Calculated properties

Al2Ga2SSeTe2 (P3m1) by HSEsol -> calculated band-gap energy 1.3 eV
cadmium sulfide (CdS), (110) surface slab, ca. 15 Å thick, outermost sulfur exchanged for tellurium by GLLB-SC -> calculated band-gap energy 1.5 eV
In2Te5 (I4/m) by DFT-PBE -> calculated band-gap energy 0.8 eV
lithium germanide (Li9Ge4) (P63/mmc) by DFT-PBE -> calculated band-gap energy 0.0 eV
CdMgSSe (Cm) by HSE06@PBE -> calculated band-gap energy 2.5 eV
L12 AuCu3 (Pm-3m), (111) surface, 4.3 Å film by DFT (LDA) -> calculated band-gap energy 0.0 eV; vs observed: bulk AuCu3 (Pm-3m): band gap 0 eV (a metal, no gap)
SbSe3Sr (R-3) by rev-vdW-DF2 -> calculated band-gap energy 1.2 eV
S2Se2TeZn5 (100) surface (Imm2), slab thickness = 8.0 Å by optB88-vdW -> calculated band-gap energy 1.5 eV